First-principles data

zinc-blende GaAs (space group F-43m), interstitial H, charge 0, spin 1/2, about C3v symmetry, nucleus: As with 4 Ga at 2.43 to 2.45 Å, 4.58 Å from the atom with the most spin, mean of 3 alike by PBEsol on HSE06 geometries (remark: this charge is never the stable one; the isotropic part lacks core polarization; in a test radical the isotropic part was over 25% off the all-electron value) -> isotropic ⁷⁵As hyperfine coupling a 41.4 MHz, axial ⁷⁵As hyperfine coupling b (A∥ = a + 2b) 6.67 MHz